[r2SCAN+rVV10] WSn2S4Se2 [C2/m]: density of states within about 0.2 eV of the Fermi energy = 0.486 states/eV per atom
[PBEsol] CrFe5Al2 [I4/mmm]: density of states within about 0.2 eV of the Fermi energy = 0.894 states/eV per atom, spin polarisation in the vicinity of the Fermi level = 40.03 %, shear modulus (VRH average) = 116.2 GPa, Hill-averaged Young's modulus = 296.8 GPa, C11 = 399.2 GPa, C12 = 81.33 GPa
[PBEsol] LaIr2Zn2 [I4/mmm], +3.6% shear strain between [100] and [001]: density of states within about 0.2 eV of the Fermi energy = 0.459 states/eV per atom, E_strained − E_unstrained = 1.134 meV atom⁻¹, shear component of the stress tensor = 0.616 GPa
[PBEsol] Rh5Fe [P4/mmm] (remark: not the ground state): density of states within about 0.2 eV of the Fermi energy = 1.277 states/eV per atom, spin polarisation in the vicinity of the Fermi level = 3.36 %, maximum local spin moment = 2.418 μB, μ_orb of the most magnetic element = 0.061 μB
[PBEsol] MnP-type NiGe, +3.6% shear strain between [100] and [001]: density of states within about 0.2 eV of the Fermi energy = 0.303 states/eV per atom, E_strained − E_unstrained = 6.128 meV atom⁻¹, shear component of the stress tensor = 4.137 GPa
[revTPSS] HfNbS3Te [P3m1], -0.75% uniaxial strain along [1-100] (remark: doubtful): density of states within about 0.2 eV of the Fermi energy = 0.557 states/eV per atom
[rev-vdW-DF2] TaSSe [R3m], on the lattice of ReSSe: density of states within about 0.2 eV of the Fermi energy = 1.049 states/eV per atom, ⟨vF⟩ = 2.144 10⁵ m/s
[OFR2] Zr6Ge2N [P-31m]: density of states within about 0.2 eV of the Fermi energy = 0.753 states/eV per atom